Calculated properties

Crystal & System & Functional & Remark & Result \\
\hline
supported Mo_3 cluster on surface-fluorinated α-Al$_{2}$O$_{3}$(0001) carrying 15.3 bridge-bonded F atoms/nm² & lowest form found, unreacted with the surface & PBEsol & the same calculation in r2SCAN+rVV10 missed its lab check; the flat form isn't level & island binding energy per atom with respect to well-separated adatoms (> 0 if bound) 2.53 eV; E$_{detach}$ (one atom to an isolated adatom) 2.93 eV; per-atom energy with the bulk metal as zero 4.58 eV; E$_{bind}$ per atom, free-atom reference (positive = stable) 2.54 eV \\
5-atom Ag cluster on bare Ta-terminated θ-TaN(0001) & lowest form found, unreacted with the surface & r2SCAN+rVV10 & this method missed its lab check; the program warned about an electronic state; the slab's magnetism may be an artefact & island binding energy per atom with respect to well-separated adatoms (> 0 if bound) 0.05 eV; E$_{detach}$ (one atom to an isolated adatom) 0.12 eV; per-atom energy with the bulk metal as zero -0.36 eV; E$_{bind}$ per atom, free-atom reference (positive = stable) 3.53 eV; binding energy relative to separate adsorbed clusters of 3 and 2 atoms (positive if bound) 0.24 eV \\